clean RuAl(110) slab, S atom (bonded to 2 Ru and Al of the surface) of adsorbed atomic S, 1.00 nm⁻² coverage | r2SCAN ΔSCF on r2SCAN+rVV10 geometries (remark: its lab check passed, but had no case like this) | S 2p3/2 binding energy (referenced to the Fermi level, calibrated to one measured line) 161.30 eV
Ir(111) surface with a 1/4 ML (2×2) oxygen overlayer in fcc hollow sites, S atom (bonded to 2 H, and to Ir of the surface) of intact adsorbed H2S, 0.98 nm⁻² coverage | PBEsol ΔSCF on r2SCAN+rVV10 geometries | S 2p3/2 binding energy (referenced to the Fermi level, calibrated to one measured line) 163.78 eV
gaseous sulfur hexafluoride (SF6), S atom (bonded to 6 F), free molecule | RPBE ΔSCF on r2SCAN+rVV10 geometries | S 2p3/2 BE (vs. E_vac, one-point calibration to experiment) 179.56 eV | sulfur 2p3/2 core-electron binding energy shift (ΔCEBE) from S bonded to 2 H in gaseous H2S 9.36 eV
Ru(0001) surface with a 1/4 ML p(2×2) oxygen adlayer in hcp hollow sites, S atom (bonded to H and C, and to Ru of the surface; donating an H bond to O) of intact adsorbed BuSH, 0.99 nm⁻² coverage | r2SCAN ΔSCF on r2SCAN+rVV10 geometries (remark: its lab check passed, but had no case like this) | S 2p3/2 binding energy (referenced to the Fermi level, calibrated to one measured line) 163.32 eV
h-BN on monolayer MoS2, mean line of the regular S atoms inside the monolayer MoS2 in a stack | HSE06 ΔSCF on HSE06+D3(BJ) geometries (remark: one small model of the interface) | core-level S 2p3/2 binding energy (from the valence band maximum of monolayer MoS2, calibrated to one measured line) 160.79 eV
amorphous Si3N4 with areal densities of 4.3 × 10¹⁴ NH2/cm² and 4.3 × 10¹⁴ NH/cm², S atom (in CH3O3S; bonded to 3 O and C) of reacted MeSO3H (split into CH3O3S (on Si) and H (on N)), 0.86 nm⁻² coverage | PBEsol ΔSCF on r2SCAN+rVV10 geometries (remark: its lab check passed, but had no case like this; one small patch, and a learned potential made the glass; the surface is metastable, as it has a lower form; other products may be lower) | S 2p3/2 XPS peak position on a binding-energy scale zeroed at the adsorbate-free surface's vacuum level and calibrated with one measured line 172.83 eV
bare W(110), S atom (in C6H13S; bonded to C, and to 3 W of the surface) of reacted HexSH (split into C6H13S (on W) and H (on W)), coverage 0.88 per nm² | RPBE ΔSCF on r2SCAN+rVV10 geometries (remark: its lab check passed, but had no case like this; other products may be lower) | S 2p3/2 binding energy (referenced to the Fermi level, calibrated to one measured line) 162.95 eV
clean Mo(110), S atom (bonded to H and C, and to 2 Mo of the surface) of intact adsorbed PhSH, 0.89 nm⁻² coverage | RPBE ΔSCF on r2SCAN+rVV10 geometries (remark: its lab check passed, but had no case like this; at best metastable, as a reacted form is lower) | S 2p3/2 binding energy (referenced to the Fermi level, calibrated to one measured line) 164.09 eV